Simulation summary

- Sr₂SCl₂ [R3̄m], lattice fixed to that of Sr₂SBr₂: rVV10 theoretical E_gap 3.75 eV
- CdBeSe2 [I-42d]: AK13 electron effective mass 0.27 m_e
- ZnC₂N₂S₂ [C2/m]: PET-OMat-S (machine-learned potential) (remark: doubtful: it includes the strain energy of another functional's geometry) E_form 0.01 eV/atom
- NbCoPb [F4̄3m]: DFT-PBEsol minimum optical phonon frequency ω_min at the Γ point (imaginary modes negative) 182.5 cm-1
- ordered Ti₃Te₀.₅Se₁.₅ [Amm2]: rMS-RPBEl (remark: doubtful: it includes the strain energy of another functional's geometry) E_form -0.81 eV/atom
- Sc2O2Se [P-3m1], -2% uniaxial strain along [0001]: rVV10 volume per atom 14.7 Å3/atom
- AgNi2Ga [P4/mmm]: MACE-MPA-0 (machine-learned potential) elastic stiffness coefficient c44 96.23 GPa, Poisson's ratio (Voigt–Reuss–Hill average) 0.332, v_L (polycrystal) 4.915 km/s, transverse elastic wave velocity in the polycrystal 2.464 km/s, elastic Debye temperature θ_D 347.5 K
- Ti₄Al₃ [P6/mmm]: HISS DOS near E_F (about ±0.2 eV) 0.356 states/eV per atom, Voigt–Reuss–Hill shear modulus 112.3 GPa, isotropic Young's modulus in the Voigt–Reuss–Hill (VRH) scheme 261.3 GPa, elastic stiffness coefficient c11 295.2 GPa, elastic stiffness coefficient c12 42.89 GPa, elastic stiffness coefficient c13 64.93 GPa